Computed values

Task: estimate the TASK on r2SCAN geometries result for InSb (F-43m) with Zn on 6.25% of the In sites (9.0×10²⁰ cm⁻³) (periodic array of neutral dopants, at the undoped r2SCAN+rVV10 lattice, no spin-orbit coupling) (remark: the same calculation in HSE06 missed its lab check).
Answer: theoretical Δ(E_C − E_V) on doping for the host-like band edges 0.010 eV